AgCuHgGeS₄ (space group No. 82) by r2SCAN -> signed distance to the hull of all other phases (positive above) -1 meV atom⁻¹, cohesive energy 3.19 eV atom⁻¹
Zr₄AlN₂ (space group No. 194) by r2SCAN -> signed distance to the hull of all other phases (positive above) 80 meV atom⁻¹, cohesive energy 6.39 eV atom⁻¹, DOS(EF) 0.57 per eV per atom